First-principles data

## 4H-SiC (space group P63mc), F on C's site next to N on C's site, 4H polytype, charge +1, spin 1/2, on the hexagonal site of C and the quasi-cubic site of C, about C1 symmetry
hybrid DFT (HSE06) results
remark: this charge is never the stable one
net unpaired spin on all carbon atoms combined: 0.25 electrons
net unpaired spin on all fluorine atoms combined: 0.05 electrons
net unpaired spin on all nitrogen atoms combined: 0.00 electrons
net unpaired spin on all silicon atoms combined: 0.69 electrons

## α-quartz silica, C incorporated on the O sublattice next to C incorporated on the O sublattice, charge +1, spin 1/2, about C1 symmetry
r2SCAN on HSE06 geometries results
remark: this charge is never the stable one
net unpaired spin on all carbon atoms combined: 0.55 electrons
net unpaired spin on all oxygen atoms combined: 0.16 electrons
net unpaired spin on all silicon atoms combined: 0.29 electrons

## Si (silicon), C interstitial next to substitutional Zn, charge -1, spin 1/2, about C2v symmetry
DD-PBE0 on HSE06 geometries results
remark: a lower, rearranged state exists
net unpaired spin on all carbon atoms combined: 0.51 electrons
net unpaired spin on all silicon atoms combined: 0.48 electrons
net unpaired spin on all zinc atoms combined: 0.01 electrons

## C (space group Fd-3m), F on C's site, charge 0, spin 3/2, about C3v symmetry
PBEsol on HSE06 geometries results
remark: a state with opposed spins is lower; not HSE06's ground state
net unpaired spin on all carbon atoms combined: 2.80 electrons
net unpaired spin on all fluorine atoms combined: 0.20 electrons

## β-silicon nitride, C incorporated on the Si sublattice next to C incorporated on the N sublattice, charge 0, spin 1/2, on the N site with 3 Si at a mean 1.73 Å, about Cs symmetry
hybrid DFT (HSE06) results
net unpaired spin on all carbon atoms combined: 0.74 electrons
net unpaired spin on all nitrogen atoms combined: 0.21 electrons
net unpaired spin on all silicon atoms combined: 0.04 electrons

## baddeleyite (zirconia), vacant O site next to C incorporated on the O sublattice, charge +1, spin 1/2, on the O site with 4 Zr at a mean 2.21 Å and the O site with 3 Zr at a mean 2.09 Å, about C1 symmetry
PBEsol on HSE06 geometries results
remark: this charge is never the stable one
net unpaired spin on all carbon atoms combined: 0.62 electrons
net unpaired spin on all oxygen atoms combined: 0.25 electrons
net unpaired spin on all zirconium atoms combined: 0.12 electrons